First-principles data

Crystal & Symmetry & System & Method & Remark & Result \\
\hline
AgHf14ZrO32 & P1 & - & r2SCAN & - & density 9.59 g/cm^3; signed distance to the hull of all other phases (positive above) 47 meV/atom; energy of cohesion 7.45 eV/atom \\
Al$_{5}$O$_{7}$(OH) & P6$_{3}$mc & - & r2SCAN & - & net magnetization 0.0 μB per atom \\
Sm2CoGa8 & P4/mmm & - & PBEsol & - & incompressibility 86 GPa \\
Sc$_{4}$As$_{3}$Te & Cmmm & oxygen at an interstitial site & r2SCAN & - & binding energy of an extra oxygen atom to the host lattice 2.58 eV; volume change on inserting one O atom 14.1 Å3; ΔM$_{tot}$ of the cell on adding one O atom 0.00 Bohr magnetons \\
CaLaGe2 & Amm2 & - & r2SCAN & - & average volume per atom 26 Å^3/atom \\
scheelite-type YVO$_{4}$ & - & (213) slab & r2SCAN & - & E$_{surf}$ 1.1 J/m2 \\
Ba$_{2}$Y$_{2}$O$_{5}$ & C2/m & lithium at an interstitial site & a hydrogen-like model (on r2SCAN's band mass) & a hydrogen-like estimate & defect donor level below the conduction band edge 0.04 eV; deepest defect level measured from the nearest band edge 0.04 eV \\
Sc$_{3}$TeSe & P2$_{1}$/m & - & a learned potential, on slabs that it relaxed and DFT didn't & - & ⟨γ⟩_Wulff (MLIP-relaxed slabs, not DFT-relaxed) 0.98 J/m2; Wulff area fraction of the main facet family from slabs relaxed with a machine-learning potential but not with DFT 18 %; Wulff shape flatness (MLIP-relaxed slabs, no DFT relaxation) 1.061; elongation of the Wulff construction from slabs optimized with a machine learning interatomic potential but not with DFT 1.08; ECS sphericity from MLFF-relaxed slabs without DFT relaxation 0.95 \\
RbCu2TaTe4 & Ama2 & - & r2SCAN+rVV10 & - & average volume per atom 31 Å^3/atom \\
Cu2GaAlO4 & P-3m1 & - & r2SCAN+rVV10 & - & elongation ratio of the Wulff shape 1.84; flatness of the Wulff polyhedron 1; dominant facet family's share of the equilibrium crystal shape (ECS) area 70 %; average surface energy γ$_{avg}$ of the Wulff particle 1.44 J/m2; formation energy ΔE$_{f}$ for a 5 nm crystallite -1.803 eV/atom; sphericity Ψ of the equilibrium particle shape 0.87 \\
elpasolite Cs2LiLaCl6 & Fm-3m & - & r2SCAN+rVV10, from the elastic constants & - & longitudinal sound velocity v$_{l}$ (polycrystalline average) 3.44 km s⁻¹; shear-wave speed in the polycrystal 1.89 km s⁻¹; Debye characteristic temperature from elastic data 202 K \\
GdBrF$_{2}$ & P2$_{1}$/m & - & r2SCAN+U ΔSCF, scaled to measurement & - & estimated energy of the first Ce³⁺ 4f–5d absorption band 4.36 eV \\
Li$_{3}$V$_{5}$O$_{10}$ & P1 & - & r2SCAN+U & - & formation energy -2.4 eV/atom \\
Y15WO18(O2)7 & Cm & (120) surface & r2SCAN & may be polar & E$_{surf}$ 0.8 J/m2 \\
TiSn$_{9}$O$_{20}$ & C2/m & - & r2SCAN & - & net magnetization 0.0 μB per atom \\
FeCo6Al5 & Cmmm & - & r2SCAN & - & density 6.60 g/cm^3; signed distance to the hull of all other phases (positive above) 31 meV/atom; energy of cohesion 4.71 eV/atom; density of states at the Fermi energy 0.31 per eV per atom \\
Ba$_{4}$CaPdSi$_{8}$B$_{4}$O$_{28}$ & Fmm2 & - & PBE0 & - & net magnetization 0.0 μB per atom \\
YZr$_{2}$N$_{3}$ & I4/mmm & - & r2SCAN & - & elongation ratio of the Wulff shape 1; flatness of the Wulff polyhedron 1; average surface energy γ$_{avg}$ of the Wulff particle 1.34 J/m2; formation energy ΔE$_{f}$ for a 5 nm crystallite -1.761 eV/atom; sphericity Ψ of the equilibrium particle shape 0.81 \\
MgPd$_{5}$Te & P4/mmm & (001) slab & r2SCAN & - & E$_{surf}$ 1.0 J/m2 \\
Ba$_{2}$CuScO$_{4}$ & P4/mmm & neutral vacancy on the oxygen sublattice & HSE06 & - & change in net spin moment caused by a single vacancy 0.00 Bohr magnetons \\
KGe3Te4 & Cmmm & (130) surface & r2SCAN+rVV10 & perhaps lowered by a distortion & E$_{surf}$ 0.2 J/m2 \\
Ba$_{3}$Sc$_{2}$Cr$_{2}$As$_{2}$O$_{5}$ & I4/mmm & - & r2SCAN & - & density 5.52 g/cm^3; signed distance to the hull of all other phases (positive above) -15 meV/atom; energy of cohesion 5.42 eV/atom; density of states at the Fermi energy 0.32 per eV per atom \\
NdCu4Al8 & No. 139 & - & r2SCAN & - & formation energy -0.3 eV/atom \\
Ca2Pt2Al & Fdd2 & neutral Ca vacancy, Ca-rich & r2SCAN & - & formation enthalpy 2.8 eV \\
RbScSnO$_{4}$ & Pm & - & r2SCAN & - & density 4.46 g/cm^3; signed distance to the hull of all other phases (positive above) 39 meV/atom; energy of cohesion 5.28 eV/atom \\
K2Ag4S3 & C2/m & - & HSE06 & - & computed bandgap energy 0.9 eV \\
ZnGaAlS$_{4}$ & I-4 & - & r2SCAN+rVV10 & - & formation energy -1.0 eV/atom \\
Bi5CoFe4O15 & P1 & - & r2SCAN & - & max. atomic moment 3.63 Bohr magnetons; saturation magnetization 0.00 T; energy gain of the FM state over the most stable alternative spin configuration -203 meV per magnetic atom \\
Ho$_{2}$Ir$_{2}$Si & C2/c & - & r2SCAN & 4f moments left out & net magnetization 0.0 μB per atom \\
Ge$_{2}$AsTe$_{4}$ & C2/m & - & r2SCAN+rVV10 & - & modulus of rigidity (G) 20 GPa; modulus of elasticity 53 GPa \\
Ga$_{2}$TiO$_{5}$ & Cmcm & - & the study of doping limits (r2SCAN, against HSE06's band edges) & - & n-type Fermi-level limit below E$_{C}$ 0.64 eV; p-type Fermi level limit above E$_{v}$ 2.46 eV \\
HfTeO$_{5}$ & Cc & - & r2SCAN, averaged at 300 K, over all directions & - & average effective mass of holes 4.81 m₀ \\